{"formula": "the gas-phase ligand exchange WH2F4 + AlH3 → WH3F3 + AlH2F", "xc": "PBE0-D3(BJ)//ωB97X-D3(BJ)", "remark": "not checked against measurements", "ΔH_rxn at 298 K [kJ/mol]": -98.5}
{"formula": "wurtzite GaN", "sg": "No. 186", "case": "(Cd_Ga–S_N) defect complex, charge +1, spin 1/2, about C1 symmetry, nucleus: Ga with 4 N at 1.94 Å, 1.94 Å from the atom with the most spin", "xc": "r2SCAN on HSE06 geometries", "⁶⁹Ga quadrupole coupling constant [MHz]": 7.15, "Voronoi atomic spin population ρ [electrons]": -0.003}
{"formula": "gas-phase oxygen transfer MoCp(CO)(NO) + N2O → MoOCp(CO)(NO) + N2", "xc": "transition-state theory with Eckart tunneling on PBE0-D3(BJ)//ωB97X-D3(BJ) (ωB97X-V for some structures)", "remark": "the same calculation in ωB97M-V missed its lab check on rates; overstated, as the saddle lies below the reactants; a far lower saddle may exist", "log10 rate constant (cm3 molecule-1 s-1, 100 °C, high-P limit)": -15.1, "log10 rate constant (cm3 molecule-1 s-1, 200 °C, high-P limit)": -14.9, "log10 rate constant (cm3 molecule-1 s-1, 300 °C, high-P limit)": -14.7, "log10 rate constant (cm3 molecule-1 s-1, 400 °C, high-P limit)": -14.6}
{"formula": "GaSb", "sg": "No. 216", "case": "O interstitial at the Sb-core 90° Shockley partial dislocation, Burgers vector 1/6⟨112⟩, line along ⟨110⟩, glide plane (111), core structure: glide set, with the double-period reconstruction, one defect per 17.3 Å of line", "xc": "HSE06 on r2SCAN geometries", "remark": "the same calculation in r2SCAN missed its lab check in Si; an electronic state is unsure", "segregation energy to the dislocation with EF at VBM + 0.1 eV, sign chosen so that positive means attraction [eV]": 0.72, "segregation energy to the dislocation with EF at VBM + 0.58 eV, sign chosen so that positive means attraction [eV]": 0.92}
{"formula": "a regular Zr-O bond near the interface of monoclinic ZrO2(001) on amorphous SiO2", "case": "0.3 Å into the monoclinic ZrO2 from interface 1, total charge 0, reaction: Zr-O + H2 → Zr-H + H-O", "xc": "DFT (r2SCAN)", "remark": "one path at one site in one model; not checked against measurements", "initial-state energy, EIS, with the lone neutral site and H2 in the gas phase as the energy zero [eV]": 0.00, "saddle-point energy relative to the neutral site and H2 at infinite separation [eV]": 1.66, "final-state energy relative to the isolated neutral site and gas-phase H2 [eV]": 1.14}
{"formula": "amorphous In2O3 (a-In2O3)", "case": "In atom (with a share of the trapped electrons; neighbours O at 2.05, 2.13 and 2.23 Å; nearest metal In at 3.00 Å; 4.37 Å from the defect) at interstitial H (charge -1; as a hydroxyl; nearest metals In at 2.3 Å, In at 2.6 Å, In at 2.7 Å, In at 2.9 Å and In at 3.0 Å)", "xc": "HSE06 ΔSCF on r2SCAN geometries", "remark": "not checked against measurements; a learned potential made the glass; metals trap two of the electrons, and in HSE06 such forms are almost never as stable as charge +1; includes a lasting rearrangement of the glass; without the cell's charged background, about 0.2 eV higher per unit of positive charge", "ΔEB(In 3d) with respect to the pristine-film In average [eV]": 0.16}
{"formula": "the aqueous cleavage of the Si-O bond of Si(CH=CH2)(CH3)2-OSiH3 (a cluster model of a silylated oxide or low-k film) by water", "case": "3 further explicit waters, in pure water, direct path with no adduct", "xc": "ωB97M-V/C-PCM//B3LYP-D4", "remark": "this method missed its lab check", "complexation free energy at 25 °C (reactant complex minus separated reactants) [kJ/mol]": 27.6, "free energy of activation (ΔG‡) measured from the separate reactants for replacing one Si-O bond by a new Si-O bond with 4 hydrogen transfers at 25 °C [kJ/mol]": 152.8, "free energy of the product complex with respect to the isolated reactants at 25 °C [kJ/mol]": 35.5}
{"formula": "adsorbate-free Mo(110)", "case": "surface Mo atom (bonded to 10 Mo, and to Ru of the adsorbate; 0.1 Å above the adsorbate-free surface's top heavy atom; one of 3 alike) beside intact adsorbed Ru(EtCp)2, coverage 0.89 × 10¹⁴ cm⁻²", "xc": "PBEsol ΔSCF on r2SCAN+rVV10 geometries", "remark": "its lab check passed, but had no case like this; partly dissociated, with a bond stretched by over 18%", "EB(Mo 3d5/2) (EF = 0, calibrated to one experimental line) [eV]": 227.73, "EB(Mo 3d5/2) − EB(substrate Mo 3d5/2) [eV]": -0.17}
{"formula": "Ru(0001) with a quarter monolayer of atomic oxygen adsorbed at hcp hollows in a (2×2) arrangement", "case": "C atom (in C2H6In; bonded to 3 H and In; one of 2 alike) of the adsorbed product of the step InMe3 → InMe2* + Me*, coverage 0.99 × 10¹⁴ cm⁻²", "xc": "RPBE ΔSCF on r2SCAN+rVV10 geometries", "remark": "its lab check passed, but had no case like this; the product may have lower forms", "EB(C 1s) (EF = 0, calibrated to one experimental line) [eV]": 284.41}
{"formula": "distorted-rutile NbO2", "sg": "No. 88", "case": "Ag_i center", "xc": "DFT (r2SCAN)", "nearest-neighbour Ag–O distance, charge state +1 [Å]": 2.15}
{"formula": "amorphous phase of In-Ga-Zn-O with 2:3:1 cation stoichiometry", "case": "O atom (bonded to 1 In, 1 Ga and 1 Zn; 3.24 Å from the defect) at interstitial H (charge -1; as a hydroxyl; nearest metals Ga at 2.3 Å, Zn at 2.5 Å, Zn at 2.8 Å, Ga at 2.9 Å and In at 2.9 Å)", "xc": "DFT (r2SCAN)", "remark": "not checked against measurements; a learned potential made the glass; it may ionize in a larger cell; metals trap two of the electrons, and in HSE06 such forms are almost never as stable as charge +1; without the cell's charged background, about 0.2 eV higher per unit of positive charge; with the core hole its sign may differ", "initial-state chemical shift of the O 1s binding energy from its mean in the defect-free film [eV]": -0.74, "initial-state contribution to the O 1s binding energy shift, referenced to the same atom with no defect present [eV]": -0.01}
{"formula": "6-coordinate surface site on α-AlF3(01-12)", "case": "reaction Al* + 3 F* + 2 SiCl4(g) → Al vacancy + AlFCl2(g) + 2 SiFCl3(g) at a top Al atom (originally bonded to 6 F), 1.92 nm² surface cell", "xc": "HSE06-D3(BJ)//r2SCAN+rVV10", "remark": "r2SCAN+rVV10 missed its lab check on which materials etch", "ΔE_rxn per atom removed (overall reaction) [eV]": 4.74}
{"formula": "α-cristobalite SiO2(101) with 4.9 single silanols per nm²", "case": "reaction In-O-H* + ZnEt2 → In-O-ZnEt* + C2H6 (next cycle's ligand exchange; following O-H* + InMe3 → O-InMe2* + CH4 and then O-InMe2* + H2O → O-InMe(OH)* + CH4 and then O-InMe(OH)* + H2O → O-In(OH)2* + CH4; the grafted In is bonded to one O and one OH of the surface), 1.63 nm² cell", "xc": "HSE06-D3(BJ)//r2SCAN+rVV10", "remark": "not checked against measurements; other bonds change too; the starting surface has a lower form", "ΔE from infinitely separated reactants to infinitely separated products [eV]": -1.44, "E(adsorbed products before desorption) − E(separated reactants) [eV]": -1.65, "desorption energy of the gaseous byproduct [eV]": 0.21}
{"formula": "surface reaction of adsorbed NiCl2 with adsorbed H, giving adsorbed NiCl and HCl, on the mixed Ni/Si-terminated (010) face of NiSi with axes ordered b < a < c", "xc": "r2SCAN+rVV10//rev-vdW-DF2", "remark": "this method puts whole depositions too far uphill", "ΔE_rxn (species adsorbed separately) [eV]": 1.21}
{"formula": "gaseous InFBr2", "case": "name: dibromofluoroindium", "xc": "G0W0@ωB97X-D3(BJ)//ωB97X-D3(BJ)", "BE of occupied level 1 (levels counted from the highest, degeneracies grouped) [eV]": 11.4}
{"formula": "β-Si3N4(0001) surface with 6.0 NH2 groups and 6.0 NH groups per nm²", "case": "etch step (*N)SiF3 + Cl2(g) → *NCl + SiClF3(g) (Cl2 breaking the last Si-N back bond; once the site has reacted with 2 HF; the site also has a dative bond), 1.50 nm² surface cell", "xc": "rev-vdW-DF2//r2SCAN+rVV10", "remark": "r2SCAN+rVV10 missed its lab check on barriers; a higher saddle may lie on the way; a lower path may exist; other bonds change too; the by-product is still bonded; the reference surface relaxed to a lower form", "E(TS) − E(adsorbed products) [eV]": 1.24}
{"formula": "H-terminated Si(110) (apart from the reaction site)", "case": "band of the antisymmetric deformation of SnH3 bonded to Si (2 modes per cell) at the reacting site after the step SnH4(g) → SnH3* + H* (at two bonded surface atoms (bare Si and bare Si)), cell area 1.3 nm²", "xc": "r2SCAN+rVV10", "remark": "the product may have lower forms", "lowest harmonic frequency in the band [1/cm]": 715, "harmonic wave number of the uppermost mode in the band [1/cm]": 725}
{"formula": "substitutional C on an O site with added H near the amorphous Al2O3/amorphous InGaZnO4 interface", "case": "6.3 Å deep in a-InGaZnO4, measured from interface 2", "xc": "hybrid DFT (HSE06)", "remark": "one site in one model; one charge is only metastable; the passivant doesn't stay bonded at the defect; includes a wider rearrangement of the stack; an unsure charge correction; this method missed its lab check", "(+5/+4) charge transition level above the VBM of amorphous InGaZnO4 [eV]": 5.81}
{"formula": "silicon-germanium bond oxidation by an aqueous etchant of H2O2 plus HF in the Si(GeH3)3-GeH3 cluster used to model SiGe", "case": "3 extra explicit H2O, preassociated etchant at 1 mol/L, concerted oxidation", "xc": "ωB97M-V/SMD//B3LYP-D4", "remark": "this method missed its lab check", "electronic complexation energy (reactant complex minus separated reactants) [kJ/mol]": -27.0, "electronic energy of the transition state relative to the separated reactants (Si-O forms, Ge-O forms, Si-Ge breaks, O-O breaks and 4 H transfers) [kJ/mol]": 97.0, "relative electronic energy of the product complex (separated reactants set to zero) [kJ/mol]": -441.5}
{"formula": "reaction Cu(P(CH3)3)Cp(g) + 1/3 (CH3)2NNH2(g) → Cu(s) + CpH(g) + P(CH3)3(g) + 1/3 CH3NCH2(g) + 1/6 N2(g)", "xc": "rev-vdW-DF2", "remark": "this method missed its lab check, putting depositions too far uphill", "ΔE_elec of reaction [eV]": -0.17, "Gibbs free energy change at 200 °C for gaseous reactants and products each at 1 bar [eV]": -1.05, "Gibbs free energy change at 300 °C for gaseous reactants and products each at 1 bar [eV]": -1.21, "Gibbs free energy change at 400 °C for gaseous reactants and products each at 1 bar [eV]": -1.36}
{"formula": "amorphous phase of In-Ga-Zn-O with 3:1:1 cation stoichiometry", "case": "O atom (neighbours Zn at 1.91 Å (which has 4 O), Zn at 1.97 Å (3 O), In at 2.04 Å (4 O); 2.39 Å from the defect) at an O vacancy (charge 0; the missing O was bonded to 2 In and 2 Zn; nearest metals Zn at 1.6 Å, Zn at 1.8 Å, In at 1.8 Å, In at 2.5 Å and Zn at 3.7 Å)", "xc": "HSE06 on r2SCAN geometries", "remark": "such values missed their lab check; a learned potential made the glass", "¹⁷O quadrupolar coupling constant C_Q [MHz]": 5.35, "electric field gradient asymmetry parameter": 0.71}
{"formula": "bare Pt(111)", "case": "surface Pt atom (bonded to 9 Pt, and to O of the adsorbate; level with the adsorbate-free surface's top heavy atom; one of 6 alike) beside reacted O3 (split into O2 (on Pt) and O (on Pt)), coverage 0.94 per nm²", "xc": "r2SCAN on r2SCAN+rVV10 geometries", "remark": "other products may be lower", "net Bader charge of the platinum atom in the ground state [e]": 0.16, "q_Bader(Pt) with the core hole (hole charge included) [e]": 0.18, "peak-to-peak variation of the initial-state platinum 4f7/2 shift among like atoms [eV]": 0.20}
{"formula": "Ta(110) with 3.3×10¹⁴ F/cm² on its terrace", "case": "etch step *TaO + *F → TaOF(g) (the Ta is an adatom, and takes F from the terrace), 1.23 nm² surface cell", "xc": "transition-state theory on rev-vdW-DF2//r2SCAN+rVV10", "remark": "not checked against measurements; a higher saddle may lie on the way; the products lie above the transition state", "log10 of the rate constant of the barrier-crossing step at 25 °C, with k in s⁻¹": 4.2, "log10 of the rate constant of the barrier-crossing step at 250 °C, with k in s⁻¹": 7.8, "log10 of the rate constant of the barrier-crossing step at 600 °C, with k in s⁻¹": 9.8}
{"formula": "(10-10) face of AlN with one F adsorbed on each topmost Al site and one H on each topmost N site", "case": "etch step *Al + *NH + HF(g) + NH3(g) → *Al-F + *NH-H + NH3(g) (HF splitting its H-F bond over Al and NH, with NH3 as the proton's relay), 0.93 nm² surface cell", "xc": "r2SCAN+rVV10", "remark": "the product has a lower form", "highest occupied energy level of the slab relative to vacuum after the reaction step and removal of any gaseous product [eV]": -8.78, "lowest unoccupied orbital energy ε_LUMO of the slab relative to E_vac (post-step, any volatile product removed) [eV]": -3.52, "post-reaction outward dipole of the simulation cell minus that of the pre-reaction surface (any gas-phase product excluded) [e Å]": -0.12}
{"formula": "amorphous In-Ga-Zn oxide (In:Ga:Zn = 10:1:1)", "case": "In atom (with a share of the trapped electrons; neighbours O at 2.13, 2.14, 2.15 and 2.33 Å; nearest metal In at 2.74 Å; 4.39 Å from the defect) at interstitial H (charge -1; as a hydroxyl; nearest metals Ga at 2.4 Å, In at 2.6 Å, In at 2.7 Å, In at 2.7 Å and In at 3.2 Å)", "xc": "LAK ΔSCF on r2SCAN geometries", "remark": "not checked against measurements; a learned potential made the glass; metals trap two of the electrons, and in HSE06 such forms are almost never as stable as charge +1; includes a lasting rearrangement of the glass; without the cell's charged background, about 0.2 eV higher per unit of positive charge", "ΔEB(In 3d) with respect to the pristine-film In average [eV]": -0.35}
{"formula": "aqueous-phase hydrolysis of the Si-O linkage by H3O⁺ in the SiF3-OSi(OH)3 cluster representing SiO2", "case": "2 additional explicit water molecules, 1 M etchant, associative mechanism", "xc": "ωB97M-V/SMD//B3LYP-D4", "remark": "this method missed its lab check; probably too high, as the hydronium must stay beside the bond", "Gibbs free energy change from the separated reactants to the fourth intermediate (an adduct) at 25 °C [kJ/mol]": 61.4, "relative Gibbs energy of transition state 5 (Si–O scission, 25 °C, separated reactants = 0) [kJ/mol]": 70.5, "free energy of the product complex with respect to the isolated reactants at 25 °C [kJ/mol]": 47.9}
{"formula": "bare anatase TiO2(101)", "case": "surface O atom (bonded to 2 Ti, and to Ti of the adsorbate; 0.1 Å above the adsorbate-free surface's top heavy atom) beside the adsorbed product of the step Ti(OiPr)4 → Ti(OiPr)3* + OiPr*, coverage 0.86 per nm²", "xc": "PBEsol ΔSCF on r2SCAN+rVV10 geometries", "remark": "its lab check passed, but had no case like this; the product may have lower forms", "O 1s binding energy (referenced to the vacuum level of the adsorbate-free surface, calibrated to one measured line) [eV]": 535.99, "EB(O 1s) − EB(substrate O 1s) [eV]": 0.33}
{"formula": "MoI adsorbed on silicon-terminated Mo3Si(110) after deposition of 11.8 at./nm² of silicon", "case": "surface cell area 1.35 nm²", "xc": "optB88-vdW//rev-vdW-DF2", "remark": "the same calculation in rev-vdW-DF2 missed its lab check on clean surfaces; the surface itself rearranges", "energy of formation from Mo(s), HI(g) and H2(g) [eV]": -1.41, "shift in adsorption energy vs. the clean surface (positive if weaker) [eV]": -0.37}
{"formula": "amorphous In-Zn oxide (In:Zn = 1:5)", "case": "Zn atom (bonded to 4 O; 2.52 Å from the defect) at interstitial H (charge +1; as a hydroxyl; nearest metals Zn at 2.2 Å, Zn at 2.3 Å, Zn at 2.4 Å, Zn at 2.5 Å and Zn at 2.6 Å)", "xc": "LAK on r2SCAN geometries", "remark": "such values missed their lab check; a learned potential made the glass; the sign means little, as η is near 1", "⁶⁷Zn NQCC (C_Q) [MHz]": -11.3}
{"formula": "wurtzite GaN with Be on 16.7% of the cation sites and Hf on 16.7% of the cation sites", "case": "stress-free, one quasi-random Ga32Be8Hf8N48 cell, uniform polarization reversal through the layered hexagonal structure", "xc": "r2SCAN+rVV10", "remark": "this method missed its lab check; real films switch at far lower fields", "Ec (intrinsic, max. path slope, forward) [MV/cm]": 25.5, "intrinsic coercive field from max. dE/dP along the path, backward switching [MV/cm]": 24.9}
{"formula": "hydroxylated hexagonal-phase La2O3 (0001) (OH coverage = 10.0 nm⁻²)", "case": "reaction OH* + N2H4 → NHNH2* + H2O (surface group's replacement), 1.20 nm² surface cell", "xc": "ωB97M-V//r2SCAN+rVV10", "remark": "not checked against measurements", "energy of adsorption before reaction, with negative values for bound states [eV]": -0.82, "reaction energy after desorption of the gaseous product, relative to the separated reactants [eV]": 0.79, "overall reaction energy at the best site found, separated reactants to separated products [eV]": 0.66, "energy of reaction from isolated reactants to adsorbed products, before any product desorbs [eV]": 0.32, "desorption energy E_des (gaseous product) [eV]": 0.46}
{"formula": "amorphous oxide of Ga and Zn in the atomic ratio 1:2", "case": "O atom (bonded to 1 Ga and 3 Zn; 3.18 Å from the defect) at an O vacancy with one H 3.9 Å away (charge -1; as H on metal; the missing O was bonded to 4 Zn; the metals nearest to the vacant site are Zn at 1.6 Å, Zn at 1.8 Å, Zn at 1.9 Å, Zn at 2.1 Å and Zn at 2.9 Å)", "xc": "LAK on r2SCAN geometries", "remark": "such values missed their lab check; a learned potential made the glass; it may ionize in a larger cell; metals trap two of the electrons, and in HSE06 such forms are almost never as stable as charge +1; the sign means little, as η is near 1", "¹⁷O quadrupolar coupling constant C_Q [MHz]": 3.01}